First-principles data

Q: What does r²SCAN molecular dynamics give for one impact of a neutral 15 eV He atom on clean (100) surface of tungsten (target at 0 K, bombarded at normal incidence, line of incidence 0.55 Å from W in the surface plane and 1.49 Å from W 1.5 Å beneath it, depth zero at the highest host atom, negative on the vacuum side) (remark: one trajectory, not a mean)?
A: The r(projectile–nearest atom) at t = 14.3 fs is 1.74 angstrom, the r(projectile–nearest atom) at t = 17 fs is 2.18 angstrom, the r(projectile–nearest atom) at t = 22 fs is 2.72 angstrom, the r(projectile–nearest atom) at t = 27 fs is 3.03 angstrom, the r(projectile–nearest atom) at t = 29.5 fs is 3.35 angstrom and the r(projectile–nearest atom) at t = 34.5 fs is 3.80 angstrom.